Computed values

Task: estimate the transition-state theory on r²SCAN+rVV10 result for the reaction Si-H* + GaEt3 → Si-GaEt2* + C2H6 (ligand exchange on a hydrogen-ended surface) on Si(100)-(2×1), with one H on each dimer atom (1.18 nm² cell) (remark: not checked against measurements).
Answer: log10(k$_f$/s⁻¹) at 100 °C starting from the adsorbed pre-reaction complex 0.7, log10(k$_f$/s⁻¹) at 200 °C starting from the adsorbed pre-reaction complex 3.2, log10(k$_f$/s⁻¹) at 300 °C starting from the adsorbed pre-reaction complex 4.9 and log10(k$_f$/s⁻¹) at 400 °C starting from the adsorbed pre-reaction complex 6.1

Q: What does transition-state theory on HSE06-D3(BJ)//r²SCAN+rVV10 give for the reaction O-H* + SiH2I2 → O-SiH2I* + HI (first ligand exchange) on silanol-terminated SiO$_2$(101) in the α-cristobalite structure, α$_{OH}$ = 4.9 OH/nm² (single silanols only) (1.63 nm² cell) (remark: r2SCAN+rVV10 missed its lab check on barriers)?
A: The lg(k/s⁻¹), adsorbed state → TS, at 300 °C is 5.4 and the lg(k/s⁻¹), adsorbed state → TS, at 400 °C is 6.4.